Simulation summary

* Ge1 Te1 (P3m1): r²SCAN+rVV10 computed Eg^SOC 0.00 eV [expt.: Ge1 Te1 (R3m): optical gap 0.8 eV (crystalline, approximate absorption edge, probably Burstein-shifted above the true gap)]
* Ag7Zn2Al3 (P2/m): r²SCAN Ag 4d orbital occupancy per atom 9.8, Ag 4d-band center vs. EF (occupied states) -5.37 eV, Zn 3d orbital occupancy per atom 10, Zn 3d-band center vs. EF (occupied states) -7.81 eV, Al 3p orbital occupancy per atom 2.7, Al 3p-band center vs. EF (occupied states) -3.78 eV
* Cu3 Sr3 Zn8 (Immm): r²SCAN plasma frequency 4.52 eV, vF,rms 6.06 ×10⁵ m/s, electrical resistivity times electron MFP 16.3 ×10⁻¹⁶ Ω m², lowest free-carrier plasma energy 3.65 eV, maximum plasma frequency 5.14 eV, product of bulk resistivity and mean free path (ρ0λ) along the optimal axis 13.4 ×10⁻¹⁶ Ω m²
* Au1 Pd6 V1 (P4/mmm): r²SCAN magnitude of ms(V) with SOC 1.29 Bohr magnetons
* Au1 Ge2 Pt1 Sc2 (P3m1): r²SCAN bulk modulus 125 GPa
* Ca3 Se2 Te1 (P-3m1): r²SCAN+rVV10 electron eff. mass (ab plane) 0.39 m₀, me* along c 0.40 m₀
* SrNiCu2Ga4 (R-3m): r²SCAN reflectivity (450 nm) 50 %, reflectivity (550 nm) 47 %, reflectivity (633 nm) 56 %, reflectivity (650 nm) 58 %
* Pd3 Pt1 Sc1 (C2/m): r²SCAN partial DOS of Sc 3d states at EF per eV and Sc atom 0.34, partial DOS of Pd 4d states at EF per eV and Pd atom 0.40, partial DOS of Pt 5d states at EF per eV and Pt atom 0.59